The etch step (*N)2(*NH)Si(NH2) + COF2(g) → (*N)2(*NH)SiF + NH2(COF)(g) (COF2 replacing NH2) on Si3N4(0001) (β phase) covered by NH2 at 6.0 per nm² and NH at 6.0 per nm² (lateral cell area of 1.50 nm²) was studied in r²SCAN+rVV10 (remark: this method missed its lab check on barriers; a barrierless path may exist), where its E_a from the adsorbed state equals 0.64 eV, its energy of the TS referenced to the separated reactants equals 0.01 eV, its activation energy of the reverse reaction, measured from the adsorbed products equals 2.40 eV and its maximum energy climb along the path through desorption, from any state to a later one equals 0.73 eV.
Within rev-vdW-DF2//r²SCAN+rVV10, the ligand transfer F* + HCl → Cl* + HF, which hands Cl to a top Al atom (originally bonded to 5 F) on amorphous-state AlF3 (lateral cell area of 1.39 nm²) (remark: r2SCAN+rVV10 missed its lab check on barriers; a higher saddle may lie on the way; one site of one small amorphous model; the barrier may be largely the molecule's release from another site) is found to have an E_a from the adsorbed state of 0.89 eV, an energy of the TS referenced to the separated reactants of 0.19 eV, an activation energy of the reverse reaction, measured from the adsorbed products of 0.05 eV and a maximum energy climb along the path through desorption, from any state to a later one of 1.03 eV.
The reaction SiCl2(g) + CH3* → CH2(SiHCl2)* (insertion in a surface bond) at a surface C atom on otherwise H-covered (000-1) surface of 4H-SiC (H adsorbed on a neighbouring C atom, 0.98 nm² slab cell) was studied in rev-vdW-DF2//r²SCAN+rVV10 (remark: not checked against measurements), where its E_a from the adsorbed state equals 1.83 eV, its apparent barrier referenced to separated reactants equals 1.51 eV, its reverse barrier equals 2.82 eV and its overall reaction barrier, maximum energy rise from any state to a subsequent state equals 1.83 eV.
Within RPBE//r²SCAN+rVV10, the reaction Si2H6(g) → Si2H5* + H* (dissociative adsorption) at the two atoms of one dimer (bare Si and bare Si) on Si(001)-2×1, clean, simulated with four surface dimers per cell (1.18 nm² slab cell) (remark: r2SCAN+rVV10 missed its lab check on barriers) is found to have an E_a from the adsorbed state of 0.22 eV, an apparent barrier referenced to separated reactants of 0.30 eV, a reverse barrier of 1.90 eV and an overall reaction barrier, maximum energy rise from any state to a subsequent state of 0.30 eV.
Within optB88-vdW//r²SCAN+rVV10, the reaction SiMe3(NMe2) → C5H14NSi* + H* (by C-H scission; SiMe3(NMe2) = (dimethylamino)trimethylsilane) on pristine Ru(0001) (lateral cell area: 1.01 nm²) (remark: r2SCAN+rVV10 missed its lab check on barriers) is found to have an activation barrier relative to the adsorbed state of 0.47 eV and a transition-state energy referenced to the reactants at infinite separation of -0.69 eV.
Within r²SCAN+rVV10, the ligand transfer F* + TiCl4 → Cl* + TiFCl3, which hands Cl to a top Sn atom (originally bonded to 6 F) on SnF4(001) (1.65 nm² cell) (remark: this method missed its lab check on barriers) is found to have an E_a from the adsorbed state of 0.30 eV, an energy of the TS referenced to the separated reactants of -0.16 eV, an activation energy of the reverse reaction, measured from the adsorbed products of 0.95 eV and a maximum energy climb along the path through desorption, from any state to a later one of 0.60 eV.
The reaction O-H* + (O)2Sn(NMe2)2* → (O)3Sn(NMe2)* + HNMe2 (later ligand exchange; following O-H* + Sn(NMe2)4 → O-Sn(NMe2)3* + HNMe2 and then O-H* + O-Sn(NMe2)3* → (O)2Sn(NMe2)2* + HNMe2; the grafted Sn is bonded to two O of the surface) on amorphous SiO2 with a surface OH concentration of 4.1 per nm² (1.45 nm² slab cell) was studied in HSE06-D3(BJ)//r²SCAN+rVV10 (remark: r2SCAN+rVV10 missed its lab check on barriers; may be largely strain; one patch of a glass that a learned potential made), where its E_act equals 0.38 eV, its reverse reaction barrier relative to the adsorbed product state equals 1.12 eV and its overall barrier height, largest energy difference between any state and a later, higher one, counting desorption equals 1.40 eV.
Within rev-vdW-DF2//r²SCAN+rVV10, the reaction Ru(PhEt)(Et-chd) → Ru(PhEt)* + Et-chd (Ru(PhEt)(Et-chd) = (1-ethyl-1,4-cyclohexadiene)(ethylbenzene)ruthenium) on amorphous WO3 slab with a surface OH density of 4.1 per nm², modeling the native oxide on tungsten (lateral cell area: 1.46 nm²) (remark: r2SCAN+rVV10 missed its lab check on barriers; a lower path may exist; an electron probably moves on adsorption; crowded by its periodic images; from a constrained structure, not a true saddle; may be too low, as electrons probably enter the slab's coarsely sampled conduction band; one patch of a glass that a learned potential made; the adsorbed molecule is an ion) is found to have an activation barrier relative to the adsorbed state of 1.09 eV.
The reaction CF3COOH → O2CCF3* + H* on pristine Cu(111) (lateral cell area: 0.88 nm²) was studied in RPBE//r²SCAN+rVV10 (remark: r2SCAN+rVV10 missed its lab check on barriers), where its activation barrier relative to the adsorbed state equals 0.65 eV and its transition-state energy referenced to the reactants at infinite separation equals 0.83 eV.
The reaction WF6 → WF5* + F* on bare Mo(110) (1.12 nm² cell) was studied in r²SCAN+rVV10 (remark: this method missed its lab check on barriers; a higher saddle may lie on the way; a lower path may exist; the adsorbed molecule has a nearly broken bond), where its activation barrier relative to the adsorbed state equals 0.68 eV.
Within HSE06-D3(BJ)//r²SCAN+rVV10 with a ωB97M-V cluster correction, the etch step (*Ge)GeCl3 → *GeCl + GeCl2(g) (GeCl2 leaving; once the site has reacted with 2 Cl2) on Ge(100)(2×1)-Cl, one Cl atop each dimer atom (lateral cell area of 1.28 nm²) (remark: r2SCAN+rVV10 missed its lab check on barriers; includes the strain of a crowded layer) is found to have an E_act of 0.55 eV and an activation energy of the reverse reaction, measured from the adsorbed products of 0.75 eV.
Within rev-vdW-DF2//r²SCAN+rVV10, the reaction SiMe3(NMe2) → SiMe3* + NMe2* (dissociative adsorption) on unpassivated AlN(10-10) surface (0.93 nm² slab cell) (remark: r2SCAN+rVV10 missed its lab check on barriers) is found to have an E_a from the adsorbed state of 0.32 eV, an apparent barrier referenced to separated reactants of -1.41 eV and a reverse barrier of 0.94 eV.
Within r²SCAN+rVV10, the reaction butanal → C4H7O* + H* (by C-H scission) on bare TiSi2(001) in the C54 phase (lateral cell area: 1.57 nm²) (remark: this method missed its lab check on barriers; other bonds change too; the adsorbed molecule has a nearly broken bond; the slab has a lower form) is found to have an activation barrier relative to the adsorbed state of 0.81 eV.
The reaction Ge-O + H2 → Ge-H + H-O of one molecule with one Ge-O bond in GeO2 with an amorphous structure (bond with min. E_TS among those tested) was studied in r²SCAN on r²SCAN+rVV10 geometries (remark: barely checked against measurements; a learned potential made the glass; probably about 0.2 eV too low, to judge by coupled cluster on molecules; reducing the cations instead may be far more favourable), where its energy barrier relative to the most stable pre-reaction complex at the bond equals 1.43 eV.
Within r²SCAN+rVV10, the reaction Hf-N + NH3 → Hf-NH2 + H-N of one molecule with one Hf-N bond in amorphous Hf2Si2O5N2 (at one 2.01 Å bond picked for a low transition state and for a low product, with the attacked Hf bonded to 4 O and 2 N, and the leaving N to 2 Si and 1 Hf at angles of 121° and 138° to the bond) (remark: barely checked against measurements; a learned potential made the glass; other bonds change too; probably about 0.2 eV too low, to judge by coupled cluster on molecules; the search is unsure in glasses with a metal; includes the molecule's move from another atom, where it may react more easily; the attacked bond doesn't fully break; a higher saddle may lie on the way) is found to have an energy barrier relative to the most stable pre-reaction complex at the bond of 1.17 eV.
The etch step (*Ge)2(*GeH)Si(OH) + HF(g) → (*Ge)2(*GeH)SiF + H2O(g) (HF replacing OH) on Si0.5Ge0.5(100) surface with OH on the Si atom and H on the Ge atom of every dimer, on alternating sides of the dimer row (cleavage of the 1.66 Å bond of the Si initially coordinated by O at 1.66 Å and Ge at 2.39, 2.39 and 2.46 Å, cell area 1.22 nm²) was studied in HSE06-D3(BJ)//r²SCAN+rVV10 with a CCSD(T) cluster correction (remark: r2SCAN+rVV10 missed its lab check on barriers; one random arrangement of the alloy), where its E_a (from the adsorbed state) equals 1.30 eV, its ΔE‡ measured from the separated reactants equals 0.72 eV and its activation energy of the reverse reaction starting from the adsorbed products equals 1.50 eV.